Computed values

ZnGeN2 (space group R3m), (11-20) surface, 9.7 Å film by HSE06 => EA 4.87 eV